DFT results

Calculations on Sn₂Tb₂O₇ in #227 with HSE yield an electronic part of the relative permittivity (ε_el) of 3.87, a n of 1.97, a refractive index anisotropy (Δn) of 0.000, a sub-gap reflectivity R of 0.106 and an electronic polarizability volume of 16.5 Å³ per formula unit.

With HSE06 with spin–orbit coupling, we obtain for electrons in Sc₂MgS₄ thiospinel a maximum PF/τ at 300 K of 7.3 ×10¹⁰ W/(m K² s), a maximum PF/τ at 600 K of 27 ×10¹⁰ W/(m K² s) and a maximum PF/τ at 900 K of 51 ×10¹⁰ W/(m K² s).

With r²SCAN+U and HSE06, we obtain for CrSO₄F in #15 an electronic part of the relative permittivity (ε_el) of 2.98, a vibrational part of the static dielectric constant of 3.50, a n of 1.73, a refractive index anisotropy (Δn) of 0.077, a sub-gap reflectivity R of 0.071 and an electronic polarizability volume of 7.61 Å³ per formula unit.

With r²SCAN, we obtain for lanarkite-type Pb₂O₅Se a specific isochoric heat capacity c_v at T = 298 K of 0.278 J/g·K.

Calculations on Zn₂Sr₂Sb₂O in #194 with r²SCAN yield a frequency of the highest polar LO mode of 560 cm⁻¹.

Calculations on ordered Sr₀.₃₇₅Ca₀.₆₂₅Te in #166 with r²SCAN+rVV10 yield an E_hull of 9 meV per atom, a cohesive energy per atom of 4.27 eV per atom, a density of 4.55 g cm⁻³ and an energy of formation including the spin-orbit interaction of -1.952 eV per atom.

Calculations on electrons in zinc-blende GaAs in F-43m with HSE06 with spin–orbit coupling yield a maximum S²σ/τ at 300 K for abs(S) ≥ 100 μV/K of 0.98 ×10¹⁰ W/(m K² s).

With r²SCAN, we obtain for HfLa₂O₅ in #62 (at 600 K) a median v_g of heat-carrying phonons along the κ_max direction of 2.2 km/s and a median τ of heat-carrying phonons along the κ_max direction of 6.2 ps.

Calculations on SnMgTeO₆ in #150 (at 300 K) with r²SCAN yield a median mean free path Λ of thermal energy carriers of 82 nm, a median group velocity of heat-carrying phonons of 3.3 km/s and a median lifetime of heat-carrying phonons of 21 ps.

Calculations on CrSc₃O₆ in #148 with r²SCAN+U (remark: without LO-TO splitting) yield an ω_max(Γ) of 698 cm⁻¹.

Calculations on electrons in CuBa₂O₂Cl in #166 with r²SCAN with spin–orbit coupling yield a thermoelectric power (TEP) at 300 K with doping of 1e+18 per cubic centimetre of -639 uV/K, a thermoelectric power (TEP) at 300 K with doping of 1e+19 per cubic centimetre of -441 uV/K, a thermoelectric power (TEP) at 300 K with doping of 1e+20 per cubic centimetre of -249 uV/K and a thermoelectric power (TEP) at 300 K with doping of 1e+21 per cubic centimetre of -82 uV/K.

With r²SCAN with spin–orbit coupling, we obtain for holes in olivine-type ScLiSiO₄ a thermoelectric power (TEP) at 600 K with doping of 1e+18 per cubic centimetre of 803 uV/K, a thermoelectric power (TEP) at 600 K with doping of 1e+19 per cubic centimetre of 605 uV/K, a thermoelectric power (TEP) at 600 K with doping of 1e+20 per cubic centimetre of 406 uV/K and a thermoelectric power (TEP) at 600 K with doping of 1e+21 per cubic centimetre of 204 uV/K.